First-principles data

* In2GaSn3 in Cmmm: r2SCAN permittivity at 633 nm (ε1) -45, permittivity at 633 nm (ε2) 25
* La6Sn2AsSe3 in C2/m: r²SCAN+rVV10 states at the Fermi level 0.26 per eV per atom
* Rh5Pt4 in I4/mmm: r2SCAN sizes of spin moments (with spin-orbit coupling, Rh) 0.61 μB, sizes of spin moments (with spin-orbit coupling, Pt) 0.25 μB, net spin moment (with spin-orbit coupling) 3.94 μB per formula unit
* CaScMo2O8 in I-4: r²SCAN+U largest spin moment within a sphere 0.46 μB
* NaCaHoH6 in P-6: r2SCAN nearest neighbours (Ho–H) 2.21 Å, nearest neighbours (Na–H) 2.23 Å, nearest neighbours (Ca–H) 2.29 Å
* TiNbIn in P63/mmc: r2SCAN absorption of a small sphere in water (400 to 700 nm) 13 μm²/μm³, absorption of a small sphere in water (700 to 1350 nm) 4.3 μm²/μm³
* ordered Cs0.6Li0.4Br in Imm2: r²SCAN+rVV10 formation energy -1.93 eV per atom
* FePtAl2 in P4/mmm: r2SCAN magnetisation 0.44 T, spin polarisation at Fermi level 31 %